Within DFT-LDA, the (111) facet of L12 Ni3Pt (space group Pm-3m) (6.3 Å film) is found to have a work function of 5.58 eV. ZnCdBi4O12 (space group Pm) was studied in r²SCAN (remark: doubtful), where its directional harmonic mean hole mass ⟨1/m_h*⟩⁻¹ equals 9.131 m₀. The (11-20) facet of CuAgI2 (space group P3m1) (8.6 Å film) was studied in GGA-PBEsol, where its CBM depth below vacuum equals 3.47 eV. Within optB88-vdW, I replacing S in WNbS2Se2 (space group P-6m2) (1 in 8) (remark: doubtful: it includes the strain energy of another functional's geometry) is found to have an energy of substitution of 1.95 eV. P replacing C (site 1 of 2) in Si2CGe (space group P3m1) (1 in 8) was studied in RPBE (remark: doubtful: it includes the strain energy of another functional's geometry), where its energy of substitution equals -0.64 eV. Within GGA-PBEsol, a neutral Si vacancy (site 1 of 4) in PdPt3Si4 (space group Pm) (32-atom cell, from the pure elements) is found to have a formation energy E_f of 1.11 eV. Within SevenNet-0 (machine-learned potential), Br replacing S (next to 3 Mo) in MoWS2Te2 (space group P3m1) (1 in 8) (remark: doubtful: it includes the strain energy of another functional's geometry) is found to have an energy of substitution of 0.37 eV. Within r2SCAN+rVV10, a slab cut parallel to the (100) plane of TiHfSi2 (about 7 Å thick (on the ordered crystal's own axes), with Zr for the outermost Ti) is found to have a work function of 3.60 eV. Within GGA-PBEsol, Ta3CN2 (space group Cm) is found to have a cell length a of 7.676 Å, a length of lattice vector b of 2.957 Å and a lattice parameter c of 5.863 Å. Within GGA-PBE, the (010) facet of Zn2SrSi2 (space group Imm2) (8.9 Å film) is found to have a surface formation energy of 0.61 J m-2. The (001) facet of β-Ga2O3 (space group C2/m) (5.6 Å film) was studied in GGA-PBEsol, where its CBM depth below vacuum equals 5.39 eV. When Ga2O3 (C2/m) is measured, the electron affinity is 4 eV. SnGeSi2O8 (space group P-1) was studied in GGA-PBE, where its electron effective mass equals 0.28 m₀. Within MACE-MPA-0 (machine-learned potential), BPSO3 (space group P1) is found to have a ΔH_f of -1.82 eV atom⁻¹. Within GGA-PBE, the (110) facet of roquesite (InCuS2) (7.9 Å film) is found to have a CBM depth below vacuum of 4.42 eV. In experiments on InCuS2 (chalcopyrite, I-42d), the electron affinity is 4.04 eV. Within r²SCAN, the (010) facet of Zn4CaSrP4 (space group C2/m) (6.0 Å film) is found to have an avg. NN distance r_NN of 2.489 Å, a slab thickness d between the centres of the outermost atoms of 4.404 Å and a shortest interatomic distance of 2.360 Å. A sheet of MnBi2Se2Te2 (space group R-3m) (2 layers) was studied in DFT-LDA, where its CBM depth below vacuum equals 4.13 eV.